With optPBE-vdW, we obtain for niobium diarsenide (C2/m, No. 12) (under biaxial strain of +1% in the (001) plane) an elastic strain energy of 2.835 meV/atom and a ⟨σ∥⟩ (tension positive) of 2.475 GPa. With DFT (PBEsol), we obtain for In₅AlP₄As₂ (P3m1, No. 156) (under biaxial strain of +0.8% in the (0001) plane) a theoretical energy gap of 0.4 eV.